Formula & System & Functional & Remark & Result \\
\hline
a-InGaO (In:Ga = 2:1) & Ga atom (bonded to 5 O; to 4 O without the defect; 2.61 Å from the defect) at interstitial H (charge +1; as a hydroxyl; nearest metals Ga at 2.5 Å, Ga at 2.6 Å, In at 2.7 Å, In at 2.8 Å and In at 2.9 Å) & LAK on r2SCAN geometries & such values missed their lab check; a learned potential made the glass & quadrupole coupling C_Q of ⁷¹Ga 17.9 MHz \\
bare W(110) surface & reaction Hf(OtBu)4 → Hf(OtBu)3* + OtBu* (Hf(OtBu)4 = tetrakis(tert-butoxo)hafnium) at a full inhibitor layer of acetic acid (bound by AcOH → C2H3O2* + ½ H2; 7.4 per nm²), in-plane cell area 1.48 nm², pressure of the gas 10 Pa & transition-state theory on r2SCAN+rVV10 & not checked against measurements; a surface atom is drawn up, over an unknown barrier; from a constrained structure, not a true saddle; the final products' energy is unknown; the inhibitors move aside, over an unknown barrier; with estimated vibrations & log10 of the net rate per site in s⁻¹, ignoring competing reactions (150 °C) -98.4; log10 of the net rate per site in s⁻¹, ignoring competing reactions (250 °C) -81.0; log10 of the net rate per site in s⁻¹, ignoring competing reactions (350 °C) -69.1 \\
the reaction SiH2OC(CH3)(CHC(CH3)(O))* → acac* + SiH2* on Rh(211) & acac: acetylacetonate & optB88-vdW//rev-vdW-DF2 & the same calculation in rev-vdW-DF2 missed its lab check; the barrier may be too low, as DFT didn't follow the whole path & activation barrier from the adsorbed reactant 0.75 eV \\
the reaction MoO2* → MoO* + O* on Mo(321) & - & optB88-vdW//rev-vdW-DF2 & the same calculation in rev-vdW-DF2 missed its lab check & activation barrier from the adsorbed reactant 0.91 eV \\
MgCp2 adsorbed on Si0.5Ge0.5(100)-(2×1), with one H on each dimer atom & coverage 0.82 per nm², intact & rev-vdW-DF2//r2SCAN+rVV10 & not checked against measurements; one random arrangement of the alloy & adsorption energy (negative if bound) -0.47 eV \\
Y/Nb co-doped orthorhombic Pbcn HfO$_2$ with 6.25% Y and 6.25% Nb on the cation sites & 0 GPa, Hf$_{28}$Y$_2$Nb$_2$O$_{64}$ quasirandom supercell, single configuration & DFT-LDA & not checked against measurements & shortest edge of the pseudocubic cell 4.905 Å; middle edge of the pseudocubic cell 5.145 Å; longest edge of the pseudocubic cell 5.632 Å \\
a-TiO$_2$ slab with 4.1 surface OH per nm² & tricarbonyl(trimethylenemethane)ruthenium adsorbed on a full inhibitor layer of butylphosphonic acid (bound by BuPO3H2 + OH* → PC4H10O3* + H2O; 3.4 per nm²), less one molecule per cell,, A = 1.46 nm² per cell & transition-state theory on optB88-vdW//r2SCAN+rVV10 & not checked against measurements; a better pose may have been missed; one patch of a glass that a learned potential made; the reference layer relaxed to a lower form; with estimated vibrations & log10 of the rate constant of molecular desorption in s⁻¹ (150 °C) 10.5; log10 of the rate constant of molecular desorption in s⁻¹ (250 °C) 11.9; log10 of the rate constant of molecular desorption in s⁻¹ (350 °C) 12.8 \\
bare Ru(0001) surface & (benzene)(1,3-cyclohexadiene)ruthenium adsorbed on a full inhibitor layer of (dimethylamino)trimethylsilane (bound by SiMe3(NMe2) → SiC5H14N* + ½ H2; 1.9 per nm²), less one molecule per cell,, in-plane cell area 1.57 nm², pressure of the gas 10 Pa & transition-state theory on r2SCAN+rVV10 & not checked against measurements; with estimated vibrations & log10 of the equilibrium fractional coverage by the intact molecule, ignoring reactions (250 °C) 0.0 \\
AlMe3 adsorbed on Ge(100)-(2×1), with one OH and one H on each dimer, and every OH on the same side of the row & coverage 0.78 per nm², intact & rev-vdW-DF2//r2SCAN+rVV10 & not checked against measurements; at best metastable, as a reacted form is lower in r2SCAN+rVV10 & adsorption energy (against half a free Al2Me6 molecule) -0.92 eV \\
bare NiAl(110) & reaction Hf(NMe2)4 → Hf(NMe2)3* + NMe2* (Hf(NMe2)4 = tetrakis(dimethylamido)hafnium) at a full inhibitor layer of aniline (bound by aniline → C6H6N* + ½ H2; 4.3 per nm²), less one molecule per cell,, 0.92 nm² cell & rev-vdW-DF2//r2SCAN+rVV10 & not checked against measurements; a structure isn't fully relaxed; a surface atom is drawn up, over an unknown barrier; crowded by its periodic images; from a constrained structure, not a true saddle & activation barrier (from the adsorbed state) 2.68 eV \\
the reaction SiF* → F* + Si* on Ir(211) & - & RPBE//rev-vdW-DF2 & not checked against measurements & reaction energy (each species adsorbed separately) 1.28 eV \\
surface reaction AlClI$_3$* → AlI$_3$* + Cl* on the Al-terminated γ-TiAl(110) surface & - & RPBE//rev-vdW-DF2 & a bond is so stretched that an adsorbate may be little more than its pieces; the saddle has no imaginary mode on a rigid slab; a reactant or product has no intact minimum; further bonds break past the saddle & activation barrier from the adsorbed reactant 0.01 eV \\